| Crystal | Case | Functional | Remark | Thermochemical threshold energy at 0 K [eV] |
|---|---|---|---|---|
| the gas-phase dissociative ionization e⁻ + OsO2F2 → OsOF2⁺ + O + 2 e⁻ | - | CCSD(T)//ωB97X-D3(BJ) | not checked against measurements; some of this molecule's thresholds have a large triples correction | 14.58 |
| gas-phase dissociative electron attachment e⁻ + Me-amd → CH3NCNCH3 + CH3⁻ | parent molecule: the neutral radical of the N,N'-dimethylacetamidinato ligand | r²SCAN-D4//ωB97X-D3(BJ) | not checked against measurements | 1.19 |
| electron-induced heterolytic cleavage SO2Br2 → SOBr2⁺ + O⁻ in the gas phase | - | B2GP-PLYP-D3(BJ)//ωB97X-D3(BJ) | not checked against measurements | 12.75 |
| H-atom loss on electron ionization of gaseous SbHBr (products: SbBr⁺ + H + 2 e⁻) | - | CCSD(T)//ωB97X-D3(BJ) | not checked against measurements | 10.70 |
| gas-phase dissociative electron attachment e⁻ + CoCl2(NHMe2) → CoCl(NHMe2)⁻ (as loosely held pieces) + Cl | - | PBE0-D3(BJ)//ωB97X-D3(BJ) | not checked against measurements | 3.78 |
| gas-phase dissociative ionization e⁻ + Ga(allyl)Me2 → Ga(allyl)Me + CH3⁺ + 2 e⁻ | - | r²SCAN-D4//ωB97X-D3(BJ) | not checked against measurements | 13.08 |
| gas-phase dissociative ionization e⁻ + Ga(MeCp)Me2 → GaMe2 + MeCp⁺ + 2 e⁻ | - | PBE0-D3(BJ)//ωB97X-D3(BJ) | not checked against measurements; a ground state's spin is unsure | 10.73 |
| gas-phase ion-pair formation e⁻ + AlMe2(NHtBu) → AlMe2⁻ + NHtBu⁺ (rearranged) + e⁻ | - | r²SCAN-D4//ωB97X-D3(BJ) | not checked against measurements | 8.42 |
| the gas-phase dissociative electron attachment e⁻ + MoOCl3 → MoOCl2 + Cl⁻ | - | r²SCAN-D4//ωB97X-D3(BJ) | not checked against measurements | 0.00 |
| Cl-loss channel forming Se(NH2)⁻ in DEA to gaseous SeCl(NH2) | - | PBE0-D3(BJ)//ωB97X-D3(BJ) | not checked against measurements | 1.34 |
| the gas-phase dissociative electron attachment e⁻ + SiMe2(NHSiMe3) → SiMe2 + NHSiMe3⁻ | - | PBE0-D3(BJ)//ωB97X-D3(BJ) | not checked against measurements | 2.17 |
| gas-phase reaction e + MgCl → Mg⁺ + Cl + 2e | - | CCSD(T)//ωB97X-D3(BJ) | not checked against measurements | 10.82 |
| gas-phase dissociative ionization e⁻ + InH(NEt2) → InH⁺ + NEt2 + 2 e⁻ | - | ωB97M-V//ωB97X-D3(BJ) | not checked against measurements | 9.06 |
| electron-impact cracking of MnH(CO)5 gas to MnH(CO)4⁺ + CO + 2e⁻ | - | B2GP-PLYP-D3(BJ)//ωB97X-D3(BJ) | not checked against measurements; a ground state's spin is unsure | 11.38 |
| the gas-phase ion-pair formation e⁻ + NbCl5(AsH3) → NbCl4(AsH3)⁺ + Cl⁻ + e⁻ | - | r²SCAN-D4//ωB97X-D3(BJ) | not checked against measurements | 6.80 |
| gas-phase dissociative ionization e⁻ + SnMe3(vinyl) → SnMe3 + C2H3⁺ + 2 e⁻ | - | CCSD(T)//ωB97X-D3(BJ) | not checked against measurements | 11.99 |